Simulation summary

Ba1 Ge1 Ir1 Sn2 (space group I4mm), pair: Ge Sn / PET-MAD, in a cluster expansion on structures that the potential relaxed and DFT didn't / disordering temperature by a learned potential's cluster expansion 910 K / share of antisites at 1000 K by a learned potential's cluster expansion 30 % / ordering energy by a learned potential's cluster expansion 30 meV per atom